Simulation summary

transition-state theory on ωB97M-V//PBE0-D3(BJ) gives the gas-phase reaction Mo(NEtMe)6 + NH3 → Mo(NH2)(NEtMe)5 + HNEtMe (remark: not checked against measurements; the barrier from the reactants' complex may be much higher) a log10 of the rate per molecule in s⁻¹ at a co-reactant partial pressure of 100 Pa and 200 °C of -28.3, a log10 of the rate per molecule in s⁻¹ at a co-reactant partial pressure of 100 Pa and 300 °C of -23.2 and a log10 of the rate per molecule in s⁻¹ at a co-reactant partial pressure of 100 Pa and 400 °C of -19.6.
transition-state theory on ωB97M-V//PBE0-D3(BJ) gives the gas-phase reaction SnEt4 + H2O → SnEt3(OH) + C2H6 (remark: not checked against measurements; the barrier from the reactants' complex may be much higher) a log10 of the rate per molecule in s⁻¹ at a co-reactant partial pressure of 100 Pa and 200 °C of -13.0, a log10 of the rate per molecule in s⁻¹ at a co-reactant partial pressure of 100 Pa and 300 °C of -10.3 and a log10 of the rate per molecule in s⁻¹ at a co-reactant partial pressure of 100 Pa and 400 °C of -8.3.
transition-state theory on ωB97M-V//PBE0-D3(BJ) gives the gas-phase reaction Ge(OiPr)4 + H2S → Ge(OiPr)3(SH) + iPrOH (remark: not checked against measurements; the barrier from the reactants' complex may be much higher) a log10 of the rate per molecule in s⁻¹ at a co-reactant partial pressure of 100 Pa and 200 °C of -6.3, a log10 of the rate per molecule in s⁻¹ at a co-reactant partial pressure of 100 Pa and 300 °C of -4.8 and a log10 of the rate per molecule in s⁻¹ at a co-reactant partial pressure of 100 Pa and 400 °C of -3.8.
transition-state theory on ωB97M(2)//PBE0-D3(BJ) gives the gas-phase reaction AgCp + H2O → Ag(OH) + CpH (remark: not checked against measurements; the saddle lies below the separated products; the barrier from the reactants' complex may be much higher) a log10 of the rate per molecule in s⁻¹ at a co-reactant partial pressure of 100 Pa and 200 °C of 0.2, a log10 of the rate per molecule in s⁻¹ at a co-reactant partial pressure of 100 Pa and 300 °C of 0.8 and a log10 of the rate per molecule in s⁻¹ at a co-reactant partial pressure of 100 Pa and 400 °C of 1.1.
transition-state theory on CCSD(T)//PBE0-D3(BJ) predicts that the gas-phase reaction AlMe3 + H2O → AlMe2(OH) + CH4 (remark: not checked against measurements; the reactants first form a complex; the barrier from the reactants' complex may be much higher) has a log10 of the rate per molecule in s⁻¹ at a co-reactant partial pressure of 100 Pa and 200 °C of 3.2, a log10 of the rate per molecule in s⁻¹ at a co-reactant partial pressure of 100 Pa and 300 °C of 3.1 and a log10 of the rate per molecule in s⁻¹ at a co-reactant partial pressure of 100 Pa and 400 °C of 3.1.
transition-state theory on CCSD(T)//PBE0-D3(BJ) gives the gas-phase reaction MoO2I2 + SiH4 → MoO2HI + SiH3I (remark: not checked against measurements) a log10 of the rate per molecule in s⁻¹ at a co-reactant partial pressure of 100 Pa and 200 °C of -9.7, a log10 of the rate per molecule in s⁻¹ at a co-reactant partial pressure of 100 Pa and 300 °C of -7.5 and a log10 of the rate per molecule in s⁻¹ at a co-reactant partial pressure of 100 Pa and 400 °C of -5.9.
transition-state theory on ωB97M-V//PBE0-D3(BJ) predicts that the gas-phase reaction TiI4 + H2S → TiI3(SH) + HI (remark: not checked against measurements; the barrier from the reactants' complex may be much higher) has a log10 of the rate per molecule in s⁻¹ at a co-reactant partial pressure of 100 Pa and 200 °C of -6.8, a log10 of the rate per molecule in s⁻¹ at a co-reactant partial pressure of 100 Pa and 300 °C of -5.0 and a log10 of the rate per molecule in s⁻¹ at a co-reactant partial pressure of 100 Pa and 400 °C of -3.7.
transition-state theory on ωB97M-V//PBE0-D3(BJ) gives the gas-phase reaction Ga(OEt)3 + H2S → Ga(OEt)2(SH) + EtOH (remark: not checked against measurements; the reactants first form a complex; the barrier from the reactants' complex may be much higher) a log10 of the rate per molecule in s⁻¹ at a co-reactant partial pressure of 100 Pa and 200 °C of 3.9, a log10 of the rate per molecule in s⁻¹ at a co-reactant partial pressure of 100 Pa and 300 °C of 3.6 and a log10 of the rate per molecule in s⁻¹ at a co-reactant partial pressure of 100 Pa and 400 °C of 3.4.
transition-state theory on CCSD(T)//PBE0-D3(BJ) predicts that the gas-phase reaction Ti(NMe2)4 + NH3 → Ti(NH2)(NMe2)3 + HNMe2 (remark: not checked against measurements; the barrier from the reactants' complex may be much higher) has a log10 of the rate per molecule in s⁻¹ at a co-reactant partial pressure of 100 Pa and 200 °C of -3.5, a log10 of the rate per molecule in s⁻¹ at a co-reactant partial pressure of 100 Pa and 300 °C of -2.4 and a log10 of the rate per molecule in s⁻¹ at a co-reactant partial pressure of 100 Pa and 400 °C of -1.6.
transition-state theory on CCSD(T)//PBE0-D3(BJ) predicts that the gas-phase reaction Zr(OEt)4 + H2O → Zr(OH)(OEt)3 + EtOH (remark: not checked against measurements; the saddle lies below the separated products; the reactants first form a complex; the barrier from the reactants' complex may be much higher) has a log10 of the rate per molecule in s⁻¹ at a co-reactant partial pressure of 100 Pa and 200 °C of 2.5, a log10 of the rate per molecule in s⁻¹ at a co-reactant partial pressure of 100 Pa and 300 °C of 2.4 and a log10 of the rate per molecule in s⁻¹ at a co-reactant partial pressure of 100 Pa and 400 °C of 2.4.
transition-state theory on CCSD(T)//PBE0-D3(BJ) gives the gas-phase reaction SnMe(NMe2)3 + H2O → Sn(NMe2)3(OH) + CH4 (remark: not checked against measurements; the barrier from the reactants' complex may be much higher) a log10 of the rate per molecule in s⁻¹ at a co-reactant partial pressure of 100 Pa and 200 °C of -13.5, a log10 of the rate per molecule in s⁻¹ at a co-reactant partial pressure of 100 Pa and 300 °C of -10.8 and a log10 of the rate per molecule in s⁻¹ at a co-reactant partial pressure of 100 Pa and 400 °C of -8.8.
transition-state theory on ωB97M-V//PBE0-D3(BJ) predicts that the gas-phase reaction CoI2 + SiH4 → CoHI + SiH3I (remark: not checked against measurements; the saddle lies below the separated products; spin-orbit coupling is treated only roughly; oxidative addition wasn't searched) has a log10 of the rate per molecule in s⁻¹ at a co-reactant partial pressure of 100 Pa and 200 °C of -5.2, a log10 of the rate per molecule in s⁻¹ at a co-reactant partial pressure of 100 Pa and 300 °C of -3.5 and a log10 of the rate per molecule in s⁻¹ at a co-reactant partial pressure of 100 Pa and 400 °C of -2.4.
transition-state theory on r2SCAN-D4//PBE0-D3(BJ) gives the gas-phase reaction MoCl4(NCMe)2 + H2 → MoHCl3(NCMe)2 + HCl (NCMe: acetonitrile) (remark: not checked against measurements; oxidative addition wasn't searched) a log10 of the rate per molecule in s⁻¹ at a co-reactant partial pressure of 100 Pa and 200 °C of -10.7, a log10 of the rate per molecule in s⁻¹ at a co-reactant partial pressure of 100 Pa and 300 °C of -8.1 and a log10 of the rate per molecule in s⁻¹ at a co-reactant partial pressure of 100 Pa and 400 °C of -6.4.
transition-state theory on CCSD(T)//PBE0-D3(BJ) predicts that the gas-phase reaction SiH2Br2 + NH3 → SiH2Br(NH2) + HBr (remark: not checked against measurements; the barrier from the reactants' complex may be much higher) has a log10 of the rate per molecule in s⁻¹ at a co-reactant partial pressure of 100 Pa and 200 °C of -0.8, a log10 of the rate per molecule in s⁻¹ at a co-reactant partial pressure of 100 Pa and 300 °C of -0.2 and a log10 of the rate per molecule in s⁻¹ at a co-reactant partial pressure of 100 Pa and 400 °C of 0.2.
transition-state theory on r2SCAN-D4//PBE0-D3(BJ) gives the gas-phase reaction TiCp2Me2 + SiH4 → TiCp2HMe + SiH3Me (remark: not checked against measurements) a log10 of the rate per molecule in s⁻¹ at a co-reactant partial pressure of 100 Pa and 200 °C of -11.4, a log10 of the rate per molecule in s⁻¹ at a co-reactant partial pressure of 100 Pa and 300 °C of -9.2 and a log10 of the rate per molecule in s⁻¹ at a co-reactant partial pressure of 100 Pa and 400 °C of -7.7.
transition-state theory on ωB97M(2)//PBE0-D3(BJ) gives the gas-phase reaction NiF2 + SiH4 → NiHF + SiH3F (remark: not checked against measurements; oxidative addition wasn't searched) a log10 of the rate per molecule in s⁻¹ at a co-reactant partial pressure of 100 Pa and 200 °C of 3.2, a log10 of the rate per molecule in s⁻¹ at a co-reactant partial pressure of 100 Pa and 300 °C of 3.4 and a log10 of the rate per molecule in s⁻¹ at a co-reactant partial pressure of 100 Pa and 400 °C of 3.5.
transition-state theory on CCSD(T)//PBE0-D3(BJ) gives the gas-phase reaction Sb(NMe2)3 + H2O → Sb(NMe2)2(OH) + HNMe2 (remark: not checked against measurements; the barrier from the reactants' complex may be much higher) a log10 of the rate per molecule in s⁻¹ at a co-reactant partial pressure of 100 Pa and 200 °C of -0.6, a log10 of the rate per molecule in s⁻¹ at a co-reactant partial pressure of 100 Pa and 300 °C of -0.1 and a log10 of the rate per molecule in s⁻¹ at a co-reactant partial pressure of 100 Pa and 400 °C of 0.3.
transition-state theory on ωB97M-V//PBE0-D3(BJ) predicts that the gas-phase reaction InEt2(hmds) + HF → InEtF(hmds) + C2H6 (hmds: bis(trimethylsilyl)amido) (remark: not checked against measurements; the barrier from the reactants' complex may be much higher) has a log10 of the rate per molecule in s⁻¹ at a co-reactant partial pressure of 100 Pa and 200 °C of 0.5, a log10 of the rate per molecule in s⁻¹ at a co-reactant partial pressure of 100 Pa and 300 °C of 0.9 and a log10 of the rate per molecule in s⁻¹ at a co-reactant partial pressure of 100 Pa and 400 °C of 1.1.
transition-state theory on PBE0-D3(BJ) predicts that the gas-phase reaction TiCp(NMe2)3 + HF → TiF(NMe2)3 + CpH (remark: not checked against measurements; the barrier from the reactants' complex may be much higher) has a log10 of the rate per molecule in s⁻¹ at a co-reactant partial pressure of 100 Pa and 200 °C of -2.0, a log10 of the rate per molecule in s⁻¹ at a co-reactant partial pressure of 100 Pa and 300 °C of -1.2 and a log10 of the rate per molecule in s⁻¹ at a co-reactant partial pressure of 100 Pa and 400 °C of -0.7.
transition-state theory on PBE0-D3(BJ) gives the gas-phase reaction Al(OMe)3 + NH3 → Al(NH2)(OMe)2 + MeOH (remark: not checked against measurements; the saddle lies below the separated products; the reactants first form a complex; the barrier from the reactants' complex may be much higher) a log10 of the rate per molecule in s⁻¹ at a co-reactant partial pressure of 100 Pa and 200 °C of 4.0, a log10 of the rate per molecule in s⁻¹ at a co-reactant partial pressure of 100 Pa and 300 °C of 4.8 and a log10 of the rate per molecule in s⁻¹ at a co-reactant partial pressure of 100 Pa and 400 °C of 5.4.
transition-state theory on ωB97M-V//PBE0-D3(BJ) gives the gas-phase reaction SiH2Br2 + NH3 → SiHBr2(NH2) + H2 (remark: not checked against measurements; the barrier from the reactants' complex may be much higher) a log10 of the rate per molecule in s⁻¹ at a co-reactant partial pressure of 100 Pa and 200 °C of -13.4, a log10 of the rate per molecule in s⁻¹ at a co-reactant partial pressure of 100 Pa and 300 °C of -10.6 and a log10 of the rate per molecule in s⁻¹ at a co-reactant partial pressure of 100 Pa and 400 °C of -8.5.
transition-state theory on PBE0-D3(BJ) predicts that the gas-phase reaction SiMe(OMe)3 + H2O → SiMe(OH)(OMe)2 + MeOH (remark: not checked against measurements; the barrier from the reactants' complex may be much higher) has a log10 of the rate per molecule in s⁻¹ at a co-reactant partial pressure of 100 Pa and 200 °C of -9.0, a log10 of the rate per molecule in s⁻¹ at a co-reactant partial pressure of 100 Pa and 300 °C of -7.1 and a log10 of the rate per molecule in s⁻¹ at a co-reactant partial pressure of 100 Pa and 400 °C of -5.8.
transition-state theory on r2SCAN-D4//ωB97M-V gives the gas-phase reaction Ir(iPr-amd)(chd) + NH3 → Ir(NH2)(chd) + HiPr-amd (chd: 1,3-cyclohexadiene, iPr-amd: N,N'-diisopropylacetamidinato) (remark: not checked against measurements; the saddle lies below the separated products; the barrier from the reactants' complex may be much higher) a log10 of the rate per molecule in s⁻¹ at a co-reactant partial pressure of 100 Pa and 200 °C of -1.8, a log10 of the rate per molecule in s⁻¹ at a co-reactant partial pressure of 100 Pa and 300 °C of -1.2 and a log10 of the rate per molecule in s⁻¹ at a co-reactant partial pressure of 100 Pa and 400 °C of -0.8.
transition-state theory on ωB97M(2)//PBE0-D3(BJ) gives the gas-phase reaction Ti(C5Me5)(OMe)3 + HF → TiF(OMe)3 + C5Me5H (remark: not checked against measurements; the barrier from the reactants' complex may be much higher) a log10 of the rate per molecule in s⁻¹ at a co-reactant partial pressure of 100 Pa and 200 °C of -6.8, a log10 of the rate per molecule in s⁻¹ at a co-reactant partial pressure of 100 Pa and 300 °C of -5.2 and a log10 of the rate per molecule in s⁻¹ at a co-reactant partial pressure of 100 Pa and 400 °C of -4.0.